## orthorhombic VCoO$_{3}$ in Cmcm, #63
PET-OMat-S (machine-learned potential) results
lowest q = 0 optical phonon frequency ν$_{opt}$ (minus sign if imaginary): 71.46 cm-1

## tetragonal RhTaNb$_{2}$ in P4/mmm, #123
PET-OMat-S (machine-learned potential) results
elastic stiffness coefficient c$_{44}$: 62.02 GPa
Poisson's ratio (Hill): 0.383